Computed values

## amorphous HfO2 with 6.7 OH per nm², reaction O-H* + Hf(NMe2)4 → O-Hf(NMe2)3* + HNMe2 (Hf(NMe2)4 = tetrakis(dimethylamido)hafnium) at a full inhibitor layer of butyltrihydroxysilane (bound by Si(nBu)(OH)3 + OH* → SiC4H11O3* + H2O; 4.2 per nm²), less one molecule per cell,, 1.19 nm² cell
r²SCAN+rVV10 results
remark: not checked against measurements; one patch of a glass that a learned potential made; the inhibitors move aside, over an unknown barrier; the reference layer relaxed to a lower form
ΔETS (vs. separated reactants): 1.98 eV
Ea from the adsorbed state: 2.96 eV
TS energy on the inhibited surface relative to that on the uninhibited surface, each at its best site: 4.03 eV
E(adsorbed products) − E(separated reactants): 1.08 eV
reaction energy to the fully separated products, referenced to the separated reactants: 0.36 eV

## pristine TiN(100), reaction Ru(tmm)(CO)3 → Ru(tmm)(CO)2* + CO* (Ru(tmm)(CO)3 = tricarbonyl(trimethylenemethane)ruthenium) at a full inhibitor layer of octylphosphonic acid (bound by OctPO3H2 → PC8H18O3* + ½ H2; 5.0 per nm²), surface cell area 1.78 nm², p = 10 Pa
transition-state theory on optB88-vdW//r²SCAN+rVV10 results
remark: not checked against measurements; from a constrained structure, not a true saddle; the final products' energy is unknown; with estimated vibrations
log10 of the net rate per site in s⁻¹ at 150 °C, ignoring competing reactions: -61.3
log10 of the net rate per site in s⁻¹ at 250 °C, ignoring competing reactions: -50.0
log10 of the net rate per site in s⁻¹ at 350 °C, ignoring competing reactions: -42.4